First-principles data

According to HSE06 ΔSCF on r2SCAN geometries, the Se_O defect in alpha-Al2O3 [R-3c] (charge 0, atom: O with 4 Al at 1.82 to 2.13 Å, 2.7 Å from the defect) (remark: such values missed their lab check) has an E_B(O 1s) − E_B(O 1s, perfect crystal) of -0.45 eV.
According to DFT-HSE06, O interstitial in an O-enriched TiN(001)/a-HfO2/TiN(001) stack (+5.2 O/nm²) (electrode side of interface 1, 2.3 Å from the interface, 8.6×10¹³ /cm²) (remark: one site in one model; the defect moves or rebonds away from this site) has a Bader charge of the O atom of -1.44 e.
At the LDA on r2SCAN+rVV10 geometries level, a substrate-free ZrO2 film 8 cation layers thick, cut parallel to the (101) plane of the tetragonal P42/nmc crystal (indices w.r.t. 3.6×3.6×5.2 Å cell, O swapped for 2 F on both sides, 4× per side per 45 Å²) (remark: not checked against measurements; it may have no barrier to the lower form; only metastable) shows a surface energy (mean of both faces, relative to the crystal and free HF and H2O at 0 K) of -1.05 J m⁻², a formation energy relative to bulk monoclinic P21/c and gas-phase HF and H2O at 0 K of -131.6 meV per cation, a ΔE_rxn per O exchanged for 2 F (clean-slab reference, HF consumed, H2O formed, negative if favored) of -1.747 eV and a magnitude of the vacuum-level step across the film of 0.01 eV.
At the optB88-vdW//rev-vdW-DF2 level, SiHI2* on Si-terminated t-MoSi2(112) (remark: the same calculation in rev-vdW-DF2 missed its lab check; some starts fell apart, so it may be short-lived) shows a formation energy referenced to gas-phase HI, SiH4 and H2 of -2.77 eV.
At the HSE06 (partly with r2SCAN force constants) + T-matrix and Boltzmann transport level, the Mo_Ga defect in 3C-GaP (-1 charge state, excluding phonon scattering by free carriers) (remark: the same calculation in r2SCAN missed its lab check on dopants that give free carriers; the defect's scattering is probably a little low; from a small supercell, whose images affect the defect strongly) shows a lattice contribution to the thermal conductivity at 300 K with 1 × 10¹⁷ defects per cm³ of 114 W m-1 K-1, a phononic thermal conductivity at 300 K with 1 × 10¹⁸ defects per cubic centimeter of 113 W m-1 K-1, a phonon contribution to the thermal conductivity at 300 K with 1 × 10¹⁹ defects per cm³ of 109 W m-1 K-1, a κ_latt(300 K) at a defect concentration of 1×10²⁰ cm⁻³ of 84.9 W m-1 K-1 and a phonon thermal conductivity at 300 K and a defect density of 1 × 10²¹ cm⁻³ of 40.6 W m-1 K-1.
At the r2SCAN+rVV10 level, adsorbed Cl2 on amorphous SiO2 at an OH coverage of 4.1 groups per nm² (non-dissociative adsorption, θ = 0.69 nm⁻²) (remark: one small patch, and a learned potential made the glass; the surface is metastable, as it has a lower form) shows a net Bader charge of the adsorbate of 0.00 e and an adsorption-induced vacuum level shift of 0.04 eV.
According to vdW-DF2, Si(NMe2)4 adsorbed on bare Cu(111) (non-dissociative adsorption, θ = 1.14 nm⁻²) (remark: the same calculation in r2SCAN+rVV10 missed its lab check) has a binding energy to the surface (negative if bound) of -0.69 eV.
According to LAK on r2SCAN geometries, a Zn atom (bonded to 5 O; 3.45 Å from the defect) at interstitial H (charge +1; as a hydroxyl; nearest metals In at 2.4 Å, In at 2.7 Å, Zn at 2.8 Å, Ga at 2.8 Å and In at 2.9 Å) in amorphous-phase InGaZnO4 (remark: such values missed their lab check; a learned potential made the glass; the sign means little, as η is near 1) has a C_Q (e²qQ/h) of ⁶⁷Zn of -11.5 MHz.
At the DFT-PBEsol level, W migration by the vacancy mechanism in rock-salt TiN [Fm-3m] (path: the lowest for long-range travel, on Ti's site, paired with a vacancy of Ti) (remark: a rival form or path lies close; not checked against measurements) shows a migration barrier at a hydrostatic volumetric strain of -1.5% of 4.879 eV, a migration barrier at a hydrostatic volumetric strain of +1.5% of 4.482 eV, a diffusion barrier with +2% equibiaxial strain applied in the (001) plane (most favourable orientation) of 3.909 eV, a migration energy at -1% strain under uniaxial stress along [100], most favorable orientation of 4.591 eV and a migration energy at +1% strain under uniaxial stress along [100], most favorable orientation of 4.525 eV.
According to RPBE//rev-vdW-DF2, the reaction Ir(EtCp)(cod)* → Ir(cyclo[CCH2CH2CHCHCH2CH2CH])(EtCp)* + H* on Ir(111) precovered with 7.4 O per nm² (1.61 nm² cell, cod: 1,5-cyclooctadiene) (remark: any barrier to entering the layer is left out) has a transition-state energy relative to the gas-phase reactant of 2.07 eV.
According to DFT-PBEsol, Al-doped rutile TiO2 with 2 Al replacing Ti and 1 O vacancy per 24 formula units (most stable ordering identified (Cm), optimized at zero stress, undistorted rutile axes labeled so that a ≤ b) (remark: not checked against measurements; functionals disagree on whether it's polar; undoped rutile TiO2 comes out much too soft; includes local shifts around the defects) has a site-averaged Ti polar displacement δ_a of 0.010 angstrom, a mean Ti polar displacement ⟨u_b⟩ of 0.010 angstrom and a mean polar off-centring of titanium along the c axis of 0.011 angstrom.
According to PBEsol on HSE06 geometries, the Si_Hf defect in hafnium zirconium oxide (HfZrO4) [Pc] (polar orthorhombic phase, Hf and Zr in alternate (001) planes, charge +1, spin 1/2, about C1 symmetry, nucleus: Zr with 7 O at 2.10 to 2.22 Å, 2.14 Å from the atom with the most spin) (remark: the isotropic part is numerically unsure by about 3 MHz; the isotropic part lacks core polarization) has a ⁹¹Zr isotropic hyperfine coupling constant of 6.92 MHz.